Calculations on InKMg₂S₄ (I4̄2m, #121) with r2SCAN yield a static dielectric constant κ of 7.4.

With PBEsol, we obtain for InK₂CsCl₆ (R3, #146) a static dielectric constant κ of 6.0.

With r2SCAN, we obtain for InLaTe₂ (R3m, #160) (uniaxial strain ε = -2% along [112̄0]) a static dielectric constant κ of 29.4.

Calculations on Na2SiSeO6 (R3) (on the lattice of Na2SiTeO6) with PBEsol yield a static dielectric constant κ of 9.9.